crystal & symmetry & case & theory & remark & result \\
\hline
triclinic C5H4N2O3S2 & P-1 & under biaxial strain of -1.2% in the (001) plane & r2SCAN & - & direction-averaged hole mass m_h (harmonic mean) 1.796 mₑ \\
monoclinic C2H6Se6 & P21/c & - & MS1 & doubtful: it includes the strain energy of another functional's geometry & heat of formation 0.2 eV/atom \\
tetragonal BaSrMnZn2As2O2 & I4mm & - & PBEsol+DMFT & - & largest long-lived d-shell local moment in the paramagnetic state 4.666 Bohr magnetons; maximum instantaneous local moment of a d shell 4.698 Bohr magnetons \\
rhombohedral Hf2Zr2CN3 & R-3m & - & r2SCAN & - & heat of formation -1.8 eV/atom \\